Q: What does DFT-HSE06 give for monoclinic PbSnMgSe3 (P21/m)?
A: The formation energy from the elements is -0.7 eV atom⁻¹.

Task: estimate the DFT (LDA) result for cubic Pb2CoSbO6 (Fm-3m) (remark: doubtful: it includes the strain energy of another functional's geometry).
Answer: formation energy from the elements -1.3 eV atom⁻¹

Task: estimate the r2SCAN+D3(BJ) result for CTe2 (Pbcn) (+1.2% biaxial strain in the (001) plane) (remark: doubtful).
Answer: electron effective mass m* 0.77 m_e

Q: What does RPA@PBEsol give for hexagonal Fe4GaAlN2 (P-6m2) (remark: doubtful: it includes the strain energy of another functional's geometry)?
A: The formation energy from the elements is 0.0 eV atom⁻¹.

Task: estimate the DFT-PBEsol result for monoclinic CaCu2SiTe3S (Pc).
Answer: strong optical absorption onset E_onset at 10 μm⁻¹ 1.835 eV, reflectance (589 nm) 37.85 %, refractive index n (λ = 589 nm) 3.925, extinction coefficient k at 589 nm 1.003, refractive index n (λ = 193 nm) 1.683 and extinction coefficient k at 193 nm 2.069

Q: What does EAM (force field) give for trigonal Cu5Co7 (P3m1)?
A: The volume per atom is 11 Å³/atom.

Task: estimate the PET-MAD-S 1.6 (machine-learned potential) result for hexagonal ZrAgAl (P-62m).
Answer: bulk modulus 114 GPa

Q: What does GW (G0W0@PBE) give for rhombohedral Ag6AsPO8 (R3) (under biaxial strain of -3% in the (10-10) plane) (remark: doubtful: the cells may differ in a second way, such as a distortion that only some of them made, so their differences needn't come from the stated change)?
A: The computed minimum vertical band gap is 1.300 eV.